{"formula": "SrCuO2", "sg": "P4/mmm", "case": "at the lattice parameters of SrAgO2", "xc": "PBEsol", "elastic modulus C13 [GPa]": 15.39, "elastic modulus C33 [GPa]": 132.6, "elastic modulus C44 [GPa]": 35.11, "Poisson's ratio (Hill)": 0.232, "isotropic aggregate VP [km s⁻¹]": 4.784, "S-wave velocity of the polycrystalline material [km s⁻¹]": 2.827}
{"formula": "Mn3ZnGe2", "sg": "P6/mmm", "case": "at the lattice parameters of Mn3SnGe2", "xc": "r²SCAN", "computed bandgap [eV]": 0.0}